{"compound": "ScBiO4", "space_group": "P2/c, No. 13", "method": "r2SCAN", "average Sc-site bond length (8 nearest neighbors) [Å]": 2.402}